First-principles data

* crystalline InGaZnO4 (R3m) at a substitutional W doping level of 1.4×10²¹/cm³ (Zn-site fraction 11.1%), crystal with Ga and Zn in separate layers, periodic array of neutral dopants, at the undoped r2SCAN lattice, site symmetry m, no spin-orbit coupling: r2SCAN (remark: not checked against measurements) Fermi level position above the conduction band edge of the undoped host in the rigid-band approximation (RBA) at the same electron count 1.875 eV, rigid-band DOS at E_F of the host at the same n-type carrier concentration 3.1e+21 per eV per cm³
* Si3Ge (P-4m2) with Te on 2.08% of the Si sites (7.5×10²⁰ cm⁻³), ordered alloy, periodic array of neutral dopants, site beside 2 Si and 2 Ge, at the undoped r2SCAN lattice, site symmetry mm2, no spin-orbit coupling: LAK on r2SCAN geometries (remark: not checked against measurements; another form is close in energy, and other methods may prefer it; the sampled k-points may miss some valleys) E_F − E_C (undoped host with the same number of electrons in jellium) 0.492 eV
* ZnO (P63mc) with La on 6.25% of the Zn sites (2.6×10²¹ cm⁻³), periodic array of neutral dopants, at the undoped r2SCAN lattice, no spin-orbit coupling: r2SCAN (remark: not checked against measurements) Fermi level position above the conduction band edge of the undoped host in the rigid-band approximation (RBA) at the same electron count 1.769 eV, rigid-band DOS at E_F of the host at the same n-type carrier concentration 3.3e+21 per eV per cm³
* GaAs (space group F-43m) doped with 6.9×10²⁰ cm⁻³ Sn occupying 3.12% of the Ga sublattice, periodic array of neutral dopants, at the undoped r2SCAN lattice, no spin-orbit coupling: HSE06 on r2SCAN geometries (remark: not checked against measurements) Fermi level position above the conduction band edge of the undoped host in the rigid-band approximation (RBA) at the same electron count 0.740 eV, rigid-band DOS at E_F of the host at the same n-type carrier concentration 4.4e+21 per eV per cm³
* InGaZnO4 (R3m) with Ge on 25% of the In sites (3.1×10²¹ cm⁻³), crystal with Ga and Zn in separate layers, periodic array of neutral dopants, at the undoped r2SCAN lattice, no spin-orbit coupling: r2SCAN (remark: not checked against measurements) Fermi level position above the conduction band edge of the undoped host in the rigid-band approximation (RBA) at the same electron count 1.979 eV, rigid-band DOS at E_F of the host at the same n-type carrier concentration 3.4e+21 per eV per cm³
* SnO2 (P42/mnm) with a substitutional chlorine concentration of 1.1×10²¹ cm⁻³ (2.08% of the oxygen positions), periodic array of neutral dopants, at the undoped r2SCAN lattice, site symmetry mm2, no spin-orbit coupling: HSE06 on r2SCAN geometries (remark: not checked against measurements; another form is close in energy, and other methods may prefer it) Fermi level position above the conduction band edge of the undoped host in the rigid-band approximation (RBA) at the same electron count 1.317 eV, rigid-band DOS at E_F of the host at the same n-type carrier concentration 1.7e+21 per eV per cm³
* crystalline InGaZnO4 (R3m) at a substitutional Ge doping level of 3.1×10²¹/cm³ (Zn-site fraction 25%), crystal with Ga and Zn in separate layers, periodic array of neutral dopants, at the undoped r2SCAN lattice, no spin-orbit coupling: TASK on r2SCAN geometries (remark: not checked against measurements) E_F − E_C (undoped host with the same number of electrons in jellium) 2.687 eV
* crystalline InGaZnO4 (R3m) at a substitutional Zr doping level of 3.1×10²¹/cm³ (Zn-site fraction 25%), crystal with Ga and Zn in separate layers, periodic array of neutral dopants, at the undoped r2SCAN lattice, no spin-orbit coupling: HSE06 on r2SCAN geometries (remark: not checked against measurements) Fermi level position above the conduction band edge of the undoped host in the rigid-band approximation (RBA) at the same electron count 2.748 eV, rigid-band DOS at E_F of the host at the same n-type carrier concentration 5.3e+21 per eV per cm³
* crystalline InGaZnO4 (R3m) containing 7.7×10²⁰ cm⁻³ of substitutional Hf on 6.25% of the In positions, crystal with Ga and Zn in separate layers, periodic array of neutral dopants, at the undoped r2SCAN lattice, site symmetry 3m, no spin-orbit coupling: TASK on r2SCAN geometries (remark: not checked against measurements; another form is close in energy, and other methods may prefer it) E_F − E_C (undoped host with the same number of electrons in jellium) 0.925 eV
* β-Ga2O3 (C2/m) with Ge on 2.5% of the Ga sites (9.5×10²⁰ cm⁻³), periodic array of neutral dopants, site beside 4 O, at the undoped r2SCAN lattice, site symmetry m, no spin-orbit coupling: r2SCAN (remark: not checked against measurements; another form is close in energy, and other methods may prefer it) Fermi level position above the conduction band edge of the undoped host in the rigid-band approximation (RBA) at the same electron count 1.043 eV, rigid-band DOS at E_F of the host at the same n-type carrier concentration 1.7e+21 per eV per cm³
* Ia-3 phase of In2O3 with silicon incorporated at 3.12% of its indium sites (9.5×10²⁰ dopants per cm³), periodic array of neutral dopants, site beside 6 O, at the undoped r2SCAN lattice, site symmetry -3, no spin-orbit coupling: r2SCAN (remark: not checked against measurements; another form is close in energy, and other methods may prefer it) Fermi level position above the conduction band edge of the undoped host in the rigid-band approximation (RBA) at the same electron count 1.207 eV, rigid-band DOS at E_F of the host at the same n-type carrier concentration 1.6e+21 per eV per cm³
* InP (F-43m) with Te on 6.25% of the P sites (1.2×10²¹ cm⁻³), periodic array of neutral dopants, at the undoped r2SCAN+rVV10 lattice, no spin-orbit coupling: LAK on r2SCAN geometries (remark: not checked against measurements) Fermi level position above the conduction band edge of the undoped host in the rigid-band approximation (RBA) at the same electron count 0.910 eV, rigid-band DOS at E_F of the host at the same n-type carrier concentration 8.1e+21 per eV per cm³